| Crystal | Symmetry | Method | net spin moment [μ_B/atom] |
|---|---|---|---|
| IrFeLaGe2 | I-4m2 | r²SCAN | 0.0 |
| MnNiCuTe3 | P21/m | r²SCAN+rVV10 | 0.5 |